DFT results

Ba2LaAg2TaO8 (P4/mmm) | r²SCAN | ΔE_f -2.4 eV/atom
La2PdSb2 (P6_3mc, #186) | r²SCAN+rVV10 | lightness in the CIE L*a*b* color space 69 | color coordinate a* 1 | CIELAB b* 2 | CIELAB chroma C* 2